First-principles data

Q: What does one-shot HSE06 on r2SCAN+rVV10 orbitals and geometries give for a c-ZrO2 (111) slab in vacuum (Fm-3m, 5 cation layers) (2 O per face in a 45 Å² surface unit cell, each replaced with 2 F) (remark: not checked against measurements; the film left that phase as it relaxed, and what it became depends on the search; the k-mesh can miss a band edge)?
A: The IP (average of both sides) is 10.01 eV, the EA (average of both surfaces) is 3.97 eV and the calculated energy gap (counting any surface states) is 6.04 eV.

Q: What does HSE06 on r2SCAN+rVV10 geometries give for a substrate-free Hf0.5Zr0.5O2 film 8 cation layers thick, cut parallel to the (100) plane of the tetragonal P42/nmc crystal (indexing cell 3.6 × 3.6 × 5.2 Å, alternate-plane Hf/Zr order, adsorbate per face: 1 O as peroxide per 37 Å²) (remark: this method missed its lab check; it may have no barrier to the lower form; only metastable; the k-mesh can miss a band edge)?
A: The ionisation energy from the bulk band edge (face with the higher vacuum level) is 7.71 eV and the bulk-based ionization potential (IP) of the surface with lower E_vac is 7.68 eV.

Q: What does one-shot HSE06 on r2SCAN+rVV10 orbitals and geometries give for a freestanding HfO2 membrane with (011) faces and 8 cation layers, derived from the antipolar orthorhombic Pbca polymorph (hkl in the 10.0 × 5.2 × 5.0 Å cell setting, 6 H2O/72 Å² adsorbed on each face) (remark: not checked against measurements; some molecules are loosely bound and turn easily; sensitive to the arrangement of H; the k-mesh can miss a band edge)?
A: The IP (average of both sides) is 6.92 eV, the EA (average of both surfaces) is 0.80 eV and the calculated energy gap (counting any surface states) is 6.12 eV.